DFT results

compound  symmetry  method  remark  energy of mixing from Zr3SiO8 and Hf3SiO8 in the I-42m structure [meV/atom]
HfZr2SiO8  I-42m  r2SCAN+D3(BJ)  doubtful: it includes the strain energy of another functional's geometry  -0.296